PET-OMAD-S (machine-learned potential) gives Pb$_3$Sn$_2$SeTe$_4$ (I4mm) (+2.4% uniaxial strain along [100], other dimensions held) (remark: without LO-TO splitting) a highest optical phonon frequency at Γ of 116 cm⁻¹.

DFT (PBEsol) gives Ir$_4$NiSi$_2$ (R$\bar{3}$m) (+1.5% biaxial strain in the (0001) plane) (remark: without LO-TO splitting) a highest optical phonon frequency at Γ of 376 cm⁻¹.

PET-OMat-S (machine-learned potential) predicts that Zr$_2$TiNi (P4/mmm) (remark: without LO-TO splitting) has a highest optical phonon frequency at Γ of 241 cm⁻¹.

HSE06 hybrid DFT predicts that CuSc$_2$O (R3m) (remark: without LO-TO splitting) has a highest optical phonon frequency at Γ of 353 cm⁻¹.

SOGGA gives InAlPSb (R3m) (+2.4% uniaxial strain along [1-100]) (remark: doubtful: differences from other cells or methods may come from unequal k-meshes, smearings or other settings; without LO-TO splitting) a highest optical phonon frequency at Γ of 422 cm⁻¹.

PET-MAD-S 1.6 (machine-learned potential) gives Ba$_2$N$_2$Br (C2/c) (remark: without LO-TO splitting) a highest optical phonon frequency at Γ of 1349 cm⁻¹.

PET-MAD-S 1.6 (machine-learned potential) gives scandium niobate (Cmc2$_1$) (+2.4% biaxial strain in the (001) plane, other dimensions held) (remark: without LO-TO splitting) a highest optical phonon frequency at Γ of 904 cm⁻¹.

DFT (PBEsol) gives Cs2KRbTe2 (P-4m2) (remark: without LO-TO splitting) a highest optical phonon frequency at Γ of 92 cm⁻¹.